Simulation summary

amorphous In-Ga-O with In:Ga = 1:1, O atom (of those within 4 Å) whose 1s level changes most at an O vacancy (charge 0)
functional: r²SCAN with half a core hole
remark: such values missed their lab check; a learned potential made the glass; some sites may ionize in a larger cell; some sites aren't minima in HSE06; some sites include a lasting rearrangement of the glass
arithmetic mean of the oxygen K-edge onsets of 32 sites (defined at 0.25 Mb, 1 eV spectral broadening, energy axis calibrated with the measured ZnO peak): 531.59 eV
onset energy E_onset of the O K absorption edge at 0.25 Mb (smallest of 32 site values, 1 eV broadening, calibrated against the measured ZnO peak): 530.53 eV
onset energy E_onset of the O K absorption edge at 0.25 Mb (largest of 32 site values, 1 eV broadening, calibrated against the measured ZnO peak): 533.45 eV
variability (1 SD) of the O K-edge absorption threshold across 32 sites: 0.70 eV
⟨E_onset⟩ of the O K edge (mean of 5 sites coordinated to 3 Ga, σ_abs = 0.25 Mb, broadening 1 eV, aligned to exp. ZnO peak): 532.80 eV
O K-edge absorption onset averaged over the 11 sites bonded to 2 In and 1 Ga (0.25 Mb threshold, 1 eV broadening, calibrated to the measured ZnO peak): 531.16 eV

amorphous 3:2:1 indium-gallium-zinc oxide, O atom (neighbours Ga at 1.83 Å (which has 4 O), In at 2.10 Å (6 O), In at 2.20 Å (6 O)), sample 2, generated by quenching, no defect introduced, smeared by 1 eV, energy axis anchored to the peak position measured for ZnO
functional: r²SCAN with half a core hole
remark: such values missed their lab check; a learned potential made the glass
E_onset (O K-edge, σ = 0.25 Mb): 531.97 eV
intensity-weighted mean energy of the O K-edge absorption (528–548 eV): 538.48 eV
energy of the 1st of 3 peaks in the oxygen K-edge X-ray absorption spectrum: 534.4 eV
hν at the 2nd of 3 O K-edge absorption maxima: 538.3 eV
O K-edge absorption peak energy (3rd of 3 peaks): 540.9 eV